Simulation summary

| Compound | Case | Method | Remark | Ionization energy [eV] |
|---|---|---|---|---|
| MoSSe | 2D form, under an in-plane biaxial strain of +1.5% | DFT-PBEsol | doubtful | 5.5 |
| SbGaSe2Te | sheet, -0.5% biaxial strain in its plane | DFT-r2SCAN | doubtful | 4.4 |
| HfS2 | sheet | DFT-PBEsol | - | 6.3 |
| InGaSe3 | 2D form | DFT (LDA) | doubtful | 6.4 |
| SnS2 | sheet | LAK | - | 6.6 |
| AsSbSeTe2 | 2D form | DFT-PBEsol | - | 4.9 |
| WRe2S3Se3 | 2D form, under an in-plane biaxial strain of -2% | DFT-PBEsol | doubtful | 4.4 |
| MoSeTe | 2D form | DFT-r2SCAN | doubtful | 4.9 |
| InAlO3 | sheet, on the lattice of GaAlO3 | HSEsol | doubtful | 9.8 |
| CdGeCl6 | 2D form, with the lattice vectors of CdSiCl6 | HSE06+D3(BJ) | - | 8.7 |
| InSe | 2D form, under an in-plane biaxial strain of +1% | AM05 | - | 5.8 |
| NiI2 | 2D form | DFT (LDA) | - | 5.1 |
| SnBiSbTe4 | 2D form | HSE06@PBE | - | 4.9 |
| Ge2SeTe | sheet | PBE0@PBE | - | 4.7 |
| SnGeS2Se2 | sheet, -2% uniaxial strain along a shortest lattice vector | DFT-r2SCAN | - | 5.9 |
| MnFeP2Se6 | sheet | DFT-PBE | - | 4.9 |